formula	symmetry	case	functional	remark	result
GaN	-	P–F defect pair (P_N–F_i), total magnetic moment 0 μB for q = +1 and 1 μB for q = 0	HISS	one charge is never the lowest (negative U); one vibration describes it poorly; such values missed their lab check	Huang–Rhys factor on the q = +1 potential energy surface, starting from the q = 0 structure 77; 1D effective phonon energy ħΩ, charge +1, +1/0 CCD 24 meV; Huang–Rhys factor on the q = 0 potential energy surface, starting from the q = +1 structure 66; 1D effective phonon energy ħΩ, charge 0, +1/0 CCD 32 meV
α-quartz SiO2	P3221	S–Sn defect pair (S_O–Sn_Si), total magnetic moment 0 μB for q = 0 and 1 μB for q = -1	DD-r²SCAN	one vibration describes it poorly; such values missed their lab check	Huang–Rhys factor on the q = 0 potential energy surface, starting from the q = -1 structure 85; 1D effective phonon energy ħΩ, charge 0, 0/-1 CCD 20 meV; Huang–Rhys factor on the q = -1 potential energy surface, starting from the q = 0 structure 70; 1D effective phonon energy ħΩ, charge -1, 0/-1 CCD 25 meV; free-to-bound emission linewidth at 0 K (electron capture in charge state 0) 0.51 eV; emission FWHM at 0 K for hole capture in charge state -1 0.61 eV